Computed values

gas-phase ligand-exchange reaction HfH₃F + AlH₃ → HfH₄ + AlH₂F; ωB97X-D3(BJ); new Hf–H bond length in the first product: 1.85 Å; Mayer bond order of the new Hf-H bond in the first product: 0.96; Hirshfeld charge of Hf in the first product: 0.76 e; length of the new aluminum–fluorine bond in the second reaction product: 1.66 Å; Mayer's bond order for the new aluminum-fluorine bond in the second-listed product: 1.08; Hirshfeld charge at the Al center of the second product: 0.61 e